At the PBEsol level, palmierite-type Ba3Nb2O8 in R-3m (-0.8% biaxial strain in the (0001) plane) (remark: without LO-TO splitting) shows a top zone-centre optical mode of 848 cm⁻¹.

At the PBEsol level, Cd₂ZrO₄ in Pbam, #55 (remark: without LO-TO splitting) shows a top zone-centre optical mode of 633 cm⁻¹.